H interstitial defect near the Al₂O₃–Al₀.₂₅Ga₀.₇₅N(0001) interface, 5.0 Å into the Al0.25Ga0.75N from interface 2, the N face, (000-1), of Al0.25Ga0.75N against Al2O3, bonded to 1 N at charge +1, bonded to 1 Al + 2 Ga at charge -1 | HSE06 (remark: one site in one model; a metastable level; this method missed its lab check) | thermodynamic charge-state transition energy (0/-1) from the valence band top of Al₀.₂₅Ga₀.₇₅N 2.07 eV | E_C − E_t (0/-1, Al₀.₂₅Ga₀.₇₅N) 1.64 eV | (0/-1) charge transition level above the a-Al₂O₃ VBM 3.12 eV | energy from the 0/-1 transition level up to the amorphous Al₂O₃ CBM 2.32 eV
Ga substituting for Si near the SiO₂/Al₀.₂₅Ga₀.₇₅N interfaces on both polar faces, 2.0 Å deep in a-SiO₂ on N-face Al₀.₂₅Ga₀.₇₅N (0001̄), interface 2, 1 N + 3 O neighbours | HISS (remark: one site in one model; the same calculation in HSE06 missed its lab check) | thermodynamic charge-state transition energy (0/-1) from the valence band top of Al₀.₂₅Ga₀.₇₅N 1.73 eV
N dangling bond (backed by two Si) near the interface of Si₃N₄ on the polar faces of Al₀.₂₅Ga₀.₇₅N, interface 2 between Al₀.₂₅Ga₀.₇₅N (N face, (0001̄)) and amorphous Si₃N₄, 4.6 Å into the Si₃N₄ | HSE06 (remark: one site in one model; this method missed its lab check) | thermodynamic charge-state transition energy (0/-1) from the valence band top of Al₀.₂₅Ga₀.₇₅N 1.59 eV